clean Si(100)-p(2×2) buckled-dimer surface after addition of 1.7 Br atoms per nm², recoil ejection of SiBr from the surface, SiBr group with 3 Si–Si bonds to the solid and its Si at 2.08 Å below the outermost atom, launched as a whole with 16.93 eV along the outward normal, 1.18 nm² surface cell, T = 0 K, single trajectory / r2SCAN molecular dynamics / maximum attractive force on the departing SiBr: 4.47 eV/Å / upward displacement of the SiBr at maximum restoring force: 1.12 Å / ejection angle from the surface normal as the SiBr clears the surface: 4 ° / surface-parallel component of the SiBr translational energy at escape: 0.04 eV / rovibrational kinetic energy of SiBr as it clears the surface: 0.26 eV / kinetic energy Ek of the slab as the SiBr comes free of the surface: 0.40 eV